Simulation summary

1. Zn3Sb2 (space group C2/m): DFT (r2SCAN) unit cell dimension a 16.51 Å, lattice constant b 4.436 Å, lattice parameter c 7.623 Å, calculated density 5.761 g/cm3, mean nearest-neighbour distance 2.571 Å, conventional unit cell angle β 114.8 deg [experiment: Zn3Sb2 (orthorhombic): density = 6.33 g/cm³]